Computed values

With vdW-DF-cx, we obtain for a (110)-oriented In2MgSr3 surface (space group No. 123) (11.5 Å thick film) (remark: doubtful: it includes the strain energy of another functional's geometry) a surface energy γ of 0.7 J/m^2.
Calculations on the (010) surface of Ni3Sn2Sb2 (space group Cm) (4.0 Å film) with r2SCAN yield a surface energy γ of 0.9 J/m^2.
With r2SCAN, we obtain for a (100)-oriented InIr2Ca2 surface (space group No. 127) (13.7 Å thick film) a surface energy γ of 1.1 J/m^2.
Calculations on a (100)-oriented AgPd2Ti2 surface (space group No. 127) (3.7 Å thick film) with optB88-vdW (remark: doubtful: it includes the strain energy of another functional's geometry) yield a surface energy γ of 1.7 J/m^2.